Computed values

YRh2PdGa4 [R-3m], neutral V(Ga) center (10-fold site), 32-atom host supercell, chemical potentials taken from the elemental phases by HSE06 (remark: doubtful: it includes the strain energy of another functional's geometry) → formation energy 1.40 eV
PtNi2Cu3 [P3m1], (11-20) surface, 5.2 Å film by HISS (remark: doubtful) → work function 4.41 eV
Y3Co2Sn3(010) surface [C2/m], slab thickness = 10.8 Å by SG4 → work function 4.09 eV
TaWMo2(110) surface [P4/mmm], slab thickness = 4.5 Å by PET-MAD-S 1.6 (machine-learned potential) → surface energy 3.01 J/m2
Cr2GaSe4 [Fd-3m], neutral Ar(i) center, cell size N_atoms = 28 by r2SCAN → density of states within about 0.4 eV of the Fermi level 0.227 states/eV per atom, spin polarisation near the Fermi level 66.56 %, net spin moment of the cell 25.41 μB, largest spin moment on one atom 3.273 μB
KCl2 [C2/m] by r2SCAN → formation energy -1.52 eV/atom
Mo2Si [I4/mcm], Ta(Mo) center, 1 in every 16 substituted by PBEsol → density of states within about 0.4 eV of the Fermi level 0.727 states/eV per atom
Pb2CdSeTe2 [Imm2], (010) surface, 9.3 Å film by HSE06 → theoretical band gap 0.93 eV
ZrNiB4 [Cmmm] by PBEsol → bulk modulus 255 GPa
La4Cs4Se3STe4 [R3m] by r²SCAN+D4 → hole mass (harmonic mean over directions) 0.635 m_e, energy of mixing from LaCsSeTe and LaCsSTe in the R3m structure 1.032 meV/atom
Zr6In2N(111) surface [Fm-3m], slab thickness = 5.1 Å by optPBE-vdW → work function 4.21 eV
WRuNi2 [P4/mmm], neutral V(W) center, 32-atom host supercell, chemical potentials taken from the elemental phases by BEEF-vdW (remark: doubtful: it includes the strain energy of another functional's geometry) → formation energy 0.96 eV
CdSn2S3 [Imm2], neutral S vacancy (4-fold site), 30-atom cell by r²SCAN+rVV10 → theoretical widest gap near the Fermi level 0.913 eV, theoretical gap between filled and empty levels 0.913 eV
Zr2MnCu [P4/mmm] by PET-OMat-S (machine-learned potential) → formation energy -0.16 eV/atom
TaIrZn2 [I-4m2], neutral Ta-on-Ir antisite, 32-atom cell, from the pure elements by TM (remark: doubtful: it includes the strain energy of another functional's geometry) → formation energy 3.11 eV
Sr2Zn3Ga4Si [P-4m2], neutral Si(i) center, cell size N_atoms = 30 by PBEsol → density of states within about 0.4 eV of the Fermi level 0.301 states/eV per atom
HfZr4Zn(110) surface [P4/mmm], slab thickness = 6.6 Å by r²SCAN+SOC → work function 3.98 eV
Sc2Te3 [P-1], Hf(Sc) center (site 2 of 5), 1 in every 16 substituted by r2SCAN → lattice constant a 7.156 Å, lattice constant b 7.164 Å, lattice constant c 13.80 Å, mean distance from the doped site to its 6 nearest neighbours 2.895 Å, change in volume per atom -0.738 %
La2Ni3IrGe4 [P4mm] by PBEsol → density of states within about 0.4 eV of the Fermi level 0.678 states/eV per atom
CaTl3(111) surface [Pm-3m], slab thickness = 22.0 Å by HISS → theoretical band gap 0.00 eV [expt.: bulk CaTl3 (Pm-3m): band gap = 0 eV (a metal, no gap)]
PdAl2, (110) film, about 15 Å thick, with Cd for the outermost Al by optB86b-vdW → work function 4.37 eV
Ti3W4 [Fmm2] by r²SCAN+rVV10 → density of states within about 0.2 eV of the Fermi level 1.111 states/eV per atom
B20 CoSi, Bi(Co) center, 1 in every 16 substituted by HSE06 → theoretical gap between filled and empty levels 0.000 eV
Y3Co2Zn [P4/mmm] by mBEEF → magnetic moment 0.18 μB/atom